According to DFT-HSE06, C15H13N3 (P-1) has a calculated E_gap of 3.86 eV.
According to DFT-HSE06, C2H7N11 (P-1) has a calculated E_gap of 4.74 eV.
According to DFT-HSE06, cesium tetraiodogallate (CsGaI4) (I-4) has a calculated E_gap of 3.62 eV.
At the DFT-r2SCAN level, Li3Ag2Cl6 (C2/m) shows a calculated E_gap of 0.00 eV.